First-principles data

| Crystal | Symmetry | System | Functional | Remark | Lowest Γ-point phonon frequency excluding acoustic modes (imaginary reported as negative) [cm^-1] |
|---|---|---|---|---|---|
| NiTi | P21/m | -3% biaxial strain in the (010) plane | MEAM (force field) | doubtful: it relaxed to a cell whose proportions differ from the given one's by over 8% | 200.5 |
| Co3PbSi2Ti3 | P-62m | - | MACE-MPA-0 (machine-learned potential) | - | 89.17 |
| CdHgSTe | R3m | - | PET-OMAD-S (machine-learned potential) | - | 19.82 |
| AsCa3Sb | Pm-3m | +2.4% strain applied along the [110] axis | PET-OMat-S (machine-learned potential) | - | -61.94 |